DFT (r2SCAN) gives Cu<sub>4</sub>YCa (Immm, #71) an interband ε2 (0.5 eV) of 82, an interband ε2 (0.75 eV) of 42, an interband ε2 (1 eV) of 28, an interband ε2 (1.25 eV) of 21, an interband ε2 (1.5 eV) of 18 and an interband ε2 (2 eV) of 9.4.